First-principles data

Formula, Symmetry, Case, Theory, Remark, Result, experiment
GaInO3, R-3, "(0001) surface, 4.7 Å film", DFT (LDA), doubtful: it includes the strain energy of another functional's geometry, surface energy 1.5 J/m2, -
cubic TiRuAgAl, "F-43m, No. 216", -, PET-OMAD-S (machine-learned potential), -, volume 15 Å³/atom, -
tetragonal Fe2Co2Ni3Pt, "I4mm, No. 107", -, PET-OMat-S (machine-learned potential), -, shear modulus (Hill average) 69.09 GPa; Young's modulus (Hill average) 183.3 GPa; highest zone-centre vibration of the computed cell 269.0 cm⁻¹; energy of mixing from FeCoNi2 and FeCoPt2 in the P4mm structure -14.19 meV/atom, -
TiHf2C2N, I4mm, "neutral N vacancy, 30-atom cell, from the pure elements", MACE-MPA-0 (machine-learned potential), -, formation energy 3.6 eV, -
orthorhombic sodium telluride (010) surface, "Pnma, No. 62", film thickness 4.8 Å, DFT (PBE), -, electron affinity 2.1 eV, -
monoclinic CdZn2O3, "Cm, No. 8", "neutral Zn antisite on the Cd site (site 2 of 2), 36-atom simulation cell", DFT (PBEsol), -, mean outward shift of the defect site's first shell of neighbours -0.183 Å; largest shift of a host atom 0.195 Å, -
CdNiO2, R-3m, "neutral Ni vacancy, 32-atom cell", DFT (PBE), -, mean outward shift of the defect site's first shell of neighbours 0.151 Å; largest shift of a host atom 0.180 Å, -
orthorhombic ordered ZnSe0.5S0.5 (100) surface, "Pmn21, No. 31", film thickness 7.8 Å, Stillinger-Weber (force field), -, surface energy 1.0 J/m2, -
rhombohedral ScYO3, "R32, No. 155", -, DFT (PBEsol), -, elastic constant C44 73.05 GPa; Poisson's ratio (Hill average) 0.310; longitudinal speed of sound in a polycrystal 7.431 km/s; transverse speed of sound in a polycrystal 3.902 km/s; elastic Debye temperature 554.7 K, -
trigonal Al2GaNP2 (11-20) surface, "P3m1, No. 156", film thickness 3.6 Å, DFT (PBEsol), -, mean distance to the nearest neighbour 2.072 Å; distance between the film's outermost nuclei 2.599 Å; shortest distance between two atoms 1.794 Å, -
orthorhombic lithium chromate, "Cmcm, No. 63", "neutral Li self-interstitial, 28-atom supercell, referenced to the pure elements", DFT (PBEsol), -, formation energy -1.3 eV, -
trigonal NbVC, "P3m1, No. 156", -, DFT (PBEsol), "doubtful: the average over energy may be far from the value at the Fermi level itself, and can even change the other way", density of states within about 0.4 eV of the Fermi level 0.626 states/eV per atom, -
hexagonal molybdenum mononitride, "P63/mmc, No. 194", "neutral Mo monovacancy (site 2 of 2), supercell of 32 atoms, under molybdenum-rich conditions", DFT (r2SCAN), -, formation energy 0.0 eV, -
CuNi3Sn2, -, "slab cut parallel to the (001) plane, approximately 13 Å in thickness, {001}-oriented with respect to the parent tetragonal axes", PBEsol+SOC, -, density of states within about 0.2 eV of the Fermi level 0.750 states/eV per atom, -
orthorhombic HfNb3N4 (100) surface, "Imm2, No. 44", film thickness 4.5 Å, PET-OMat-S (machine-learned potential), -, surface energy 2.1 J/m2, -
zinc blende Si0.5Ge0.5, -, -, PW91, doubtful: it includes the strain energy of another functional's geometry, formation energy 0.0 eV/atom, -
cadmoselite (cadmium selenide), -, "(10-10)-oriented surface, film thickness 7.5 Å", HSE06@PBE, -, electron affinity 4.1 eV, "CdSe (wurtzite, P63mc): electron affinity = 4.95 eV (300 K)"
orthorhombic NbV (010) surface, "Cmmm, No. 65", film thickness 18.6 Å, LDA (VWN), doubtful: it includes the strain energy of another functional's geometry, surface energy 2.4 J/m2, -
MgCuAg, Imma, -, PET-OMat-S (machine-learned potential), -, bulk modulus 78 GPa, -
rhombohedral Hf4WC5, "R-3m, No. 166", "Hf-site Zr (site 1 of 2), site fraction 1/12", DFT (r2SCAN), -, density of states within about 0.4 eV of the Fermi level 0.166 states/eV per atom, -
NaCrSe2, R-3m, -, DFT (PBEsol), -, lattice constant a 3.718 Å; lattice constant c 20.24 Å, "a = 3.708, c = 20.29 Å (CsCl2I type)"
rhombohedral Zr2CN, "R-3m, No. 166", "neutral N monovacancy, 28-atom supercell, referenced to the pure elements", DFT (r2SCAN), doubtful: it includes the strain energy of another functional's geometry, formation energy 3.3 eV, -
β-cesium chromium trichloride (010) surface, -, film thickness 7.1 Å, MACE-MPA-0 (machine-learned potential), not the ground state, surface energy 0.2 J/m2, -
tungstenite (tungsten disulfide), "P63/mmc, No. 194", "2D sheet, 2-layer", PBE0@PBE, -, computed smallest direct gap 3.014 eV, "bulk WS2 (P63/mmc): smallest direct gap = 1.98 eV (300 K, A exciton transition energy, exciton binding not added)"